trigonal GaSi6SCl [P3m1] (temperature: 300, bands: hse06, carriers: electrons, doping: 19) was studied in AMSET (r2SCAN's bands fitted to HSE06's, with spin-orbit coupling), where its ratio of POP to total scattering rate for electrons in the pristine crystal at T = 300 K equals 66 %, its Fröhlich scattering rate for electrons in the pristine material at 300 K equals 14.3 per ps and its AMSET-predicted Seebeck coefficient α at 300 K for 10¹⁹ cm⁻³ electron doping equals -420 μV K⁻¹.

monoclinic PdPtSBr2 [Cm] (temperature: 300, bands: hse06, carriers: electrons, doping: 19) was studied in AMSET (r2SCAN's bands fitted to HSE06's, with spin-orbit coupling), where its ratio of POP to total scattering rate for electrons in the pristine crystal at T = 300 K equals 85 %, its Fröhlich scattering rate for electrons in the pristine material at 300 K equals 41.6 per ps and its AMSET-predicted Seebeck coefficient α at 300 K for 10¹⁹ cm⁻³ electron doping equals -306 μV K⁻¹.

Within AMSET (r2SCAN's bands fitted to HSE06's, with spin-orbit coupling), cubic ZnAs2N4 [Fd-3m] (temperature: 300, bands: hse06, carriers: electrons, doping: 19) is found to have a ratio of POP to total scattering rate for electrons in the pristine crystal at T = 300 K of 88 %, a Fröhlich scattering rate for electrons in the pristine material at 300 K of 6.6 per ps, an electrical conductivity at an electron concentration of 10¹⁹ cm⁻³ and 300 K (AMSET) of 634 S/cm and an AMSET-predicted Seebeck coefficient α at 300 K for 10¹⁹ cm⁻³ electron doping of -102 μV K⁻¹.